{"formula": "gaseous YCl2Br", "case": "name: bromodichloroyttrium", "xc": "ωB97M-V//ωB97X-D3(BJ)", "Y 5s contribution to the orbital occupied by the extra electron at the optimized anion geometry [%]": 42, "Y 4d contribution to the orbital occupied by the extra electron at the optimized anion geometry [%]": 39, "residual weight of the relaxed anion's extra-electron orbital after projecting out the occupied free-atom shells [%]": 18, "rms radius of the added electron's orbital at the anion equilibrium geometry [Å]": 2.1}